Compound  Space group  System  Functional  Formation energy [eV]
potassium actinium chloride KAcCl$_4$  P4/mmm  neutral potassium-on-actinium antisite (K$_\text{Ac}$), 24-atom cell, μ$_i$ = μ$_i$(pure element)  MACE-MPA-0 (machine-learned potential)  6.5
intermetallic Mg$_3$Y$_2$  P4/mmm  neutral magnesium monovacancy (V$_\text{Mg}$) (site 3 of 4), in the yttrium-rich limit, using a cell of 40 atoms  SevenNet-l3i5 (machine-learned potential)  0.8